Computed values

- orthorhombic AgAlSTe (#24): PBEsol electron band mass 0.17 m_e
- HgMnSeTe (P-4m2): r²SCAN (remark: not the ground state) density 6.299 g/cm3, average distance from each atom to its closest neighbor 2.664 Å, lattice parameter a 4.450 Å, length of lattice vector c 12.30 Å, Mn-site bond length averaged over the 4 nearest neighbours 2.649 Å